Simulation summary

Formula & System & Theory & Remark & Result \\
\hline
amorphous In-Zn oxide (In:Zn = 1:3) & O atom (bonded to 4 Zn; 3.00 Å from the defect) at interstitial H (charge -1; as H on metal; nearest metals Zn at 1.7 Å, Zn at 1.7 Å, Zn at 2.6 Å, In at 3.0 Å and Zn at 3.1 Å) & LAK on r2SCAN geometries & such values missed their lab check; a learned potential made the glass; usually not the lowest form at this charge; includes a lasting rearrangement of the glass & C_Q (e²qQ/h) of ¹⁷O 2.16 MHz \\
SiCl$_{4}$* → SiCl$_{3}$* + Cl* on N-precovered, Si-terminated tetragonal MoSi$_{2}$(112) (7.3 N/nm²) & surface cell area 1.24 nm² & optB88-vdW//rev-vdW-DF2 & the same calculation in rev-vdW-DF2 missed its lab check on clean surfaces' barriers; the layer has a lower arrangement that the search missed; the surface itself rearranges; may include a further rebuilding of the surface & E$_{a}$,app (from the gas-phase reactant) 0.06 eV; coverage-induced shift of the transition-state energy from its clean-surface value, both relative to the gas phase -0.30 eV \\